trigonal ordered Cd₀.₁₂₅Zn₀.₈₇₅O in P3m1, trigonal, neutral O-site vacancy (site 1 of 8), periodic cell with 48 atoms by r2SCAN => calculated largest spacing between adjacent energy levels near the Fermi level 0.515 eV, calculated ε(lowest unoccupied) − ε(highest occupied) 0.515 eV